Calculated properties

compound; symmetry; method; electron mobility μn in the solar cell [cm2/V·s]; μh in the photovoltaic cell [cm2/V·s]
NdMgAsO; P4/nmm; AMSET (on r2SCAN's bands); 39.1; 14.3
YAlTe3; Cmc21; AMSET (on r2SCAN's bands); 46.9; 60.0